Computed values

Calculations on a surface Zn atom (bonded to 3 O, and to O of the adsorbate; 1.2 Å below the adsorbate-free surface's top heavy atom; one of 2 alike) beside reacted acetic acid (split into C2H3O2 (on Zn) and H (on F)) on fluorinated wurtzite ZnO(0001), with 5.6 bridging F per nm² (coverage 0.92 per nm²) with r²SCAN+rVV10 (remark: the slab has an unscreened polarization field; other products may be lower) yield a distance from Zn to its nearest bonded O neighbour of 1.98 angstrom, a largest bonded Zn–O distance of 1.99 angstrom and a d(Zn–O_ads) of 2.11 angstrom.